Computed values

crystal; space group; system; theory; remark; result; expt.
MnTiIrO6; P2_1/c, no. 14; -; r2SCAN+U; -; "density 7.13 g/cm³; energy above competing phases 12 meV/atom; states at Fermi level 0.21 per eV per atom"; -
Fe2Co5Ga; P4/mmm, no. 123; -; DFT (r2SCAN); -; "density 8.63 g/cm³; energy above competing phases 17 meV/atom; cohesive energy 4.65 eV/atom; states at Fermi level 0.53 per eV per atom"; -
MgZr(BO3)2; P312; -; DFT (r2SCAN); -; volume 10.1 Å³/atom; -
CuCoF3; R-3c, no. 167; -; r2SCAN+U; -; "largest atomic moment 2.64 μB; magnetisation 0.00 T; lead of parallel spins over the best other order -21 meV per magnetic atom"; -
Nb3InBi; P-6m2, no. 187; -; r2SCAN+rVV10; -; "largest atomic moment 0.20 μB; magnetisation 0.08 T; size of the spin polarisation at Fermi level 21 %; lead of parallel spins over the best other order 6 meV per magnetic atom"; -
Zr2Mo2Si; P-1; -; DFT (r2SCAN); -; volume 17.9 Å³/atom; -
WB2; R-3m; -; DFT (r2SCAN); -; "shear modulus 256 GPa; Young's modulus 607 GPa"; -
Sc2HfN; R-3m, no. 166; -; DFT (r2SCAN); -; energy of formation -0.99 eV/atom; -
CaFe4N4; I4/m, no. 87; -; DFT (r2SCAN); -; "largest atomic moment 3.05 μB; magnetisation 0.00 T; lead of parallel spins over the best other order -331.1 meV per magnetic atom"; -
Nb3Ag5; P4/nmm, no. 129; -; DFT (r2SCAN); -; energy of formation 0.03 eV/atom; -
Li12Hf5Ni2Cu25; Amm2; -; DFT (r2SCAN); -; "density 6.87 g/cm³; energy above competing phases 46 meV/atom; cohesive energy 3.65 eV/atom; states at Fermi level 0.39 per eV per atom"; -
CsNdCdTe3; Cmcm, no. 63; -; r2SCAN+rVV10; -; bulk modulus 21 GPa; -
cristobalite-type BPO4; I-4; -; PBE0; -; energy of formation -2.42 eV/atom; -
NbGa3B2; C2, no. 5; -; DFT (r2SCAN); -; energy of formation -0.32 eV/atom; -
monocalcium ferrite (CaFe2O4); P2_1, no. 4; -; r2SCAN+U; -; energy of formation -2.14 eV/atom; CaFe2O4 (Pnma): formation enthalpy = -1476.5 kJ/mol (298 K)
Ga5As3P2; Cmc2_1, no. 36; -; hybrid DFT (HSE06); -; net moment 0.00 μB/atom; -
monoclinic copper monoxide; -; -; r2SCAN+U; -; "largest atomic moment 0.64 μB; magnetisation 0.00 T"; ordered moment = 0.6 μB (monoclinic, for Cu)
Co5Ni3; Pm-3m, no. 221; -; DFT (r2SCAN); -; volume 10.7 Å³/atom; -
CaZnUO5; Pmmn, no. 59; -; DFT (r2SCAN); -; energy of formation -2.91 eV/atom; -
MgMnAl2O6; R-3, no. 148; -; DFT (r2SCAN); -; "largest atomic moment 2.54 μB; magnetisation 0.00 T; lead of parallel spins over the best other order -3 meV per magnetic atom"; -
ZrMnNi; Amm2, no. 38; -; DFT (r2SCAN); -; bulk modulus 126 GPa; -
Ca3AgCoFe3O12; R3, no. 146; (10-17) surface; DFT (r2SCAN); -; surface energy 0.94 J/m2; -
cubic copper oxoselenite; -; -; r2SCAN+rVV10; -; "density 5.15 g/cm³; cohesive energy 4.01 eV/atom"; -
BaMnAs; P4/nmm, no. 129; -; DFT (r2SCAN); -; calculated band gap 0.00 eV; -
Zn3NiS5; Pmn2_1, no. 31; -; r2SCAN+rVV10; -; "largest atomic moment 1.23 μB; magnetisation 0.00 T; size of the spin polarisation at Fermi level 0.00 %; lead of parallel spins over the best other order -26 meV per magnetic atom"; -
Li4Si3(BF4)4F12; I-43m, no. 217; -; DFT (r2SCAN); -; "density 2.13 g/cm³; energy above competing phases 22 meV/atom; cohesive energy 5.02 eV/atom"; -
Co2FeNb3Te6; P31m; -; r2SCAN+rVV10; -; net moment 0.00 μB/atom; -
Cd2Zn3O5; P3m1, no. 156; -; DFT (r2SCAN); -; calculated band gap 0.00 eV; Cd0.4Zn0.6O (alloy, wurtzite, P63mc): optical gap = 2.95 eV (direct, electrodeposited polycrystalline film, optical transmission)
Ni2·H2O; Pma2, no. 28; -; r2SCAN+rVV10; the magnetic order is undecided; "largest atomic moment 0.94 μB; magnetisation 0.41 T; size of the spin polarisation at Fermi level 72 %"; -
Bi2FeO5; P21; -; r2SCAN+U+rVV10; -; "largest atomic moment 3.94 μB; magnetisation 0.00 T; lead of parallel spins over the best other order -167 meV per magnetic atom"; -
Cu5BO3Se; P1; -; r2SCAN+rVV10; -; "density 5.80 g/cm³; energy above competing phases 95 meV/atom; cohesive energy 4.68 eV/atom"; -
Ba3FeTiN4; C2/m, no. 12; -; DFT (r2SCAN); -; "density 5.18 g/cm³; energy above competing phases 27 meV/atom; cohesive energy 4.88 eV/atom"; -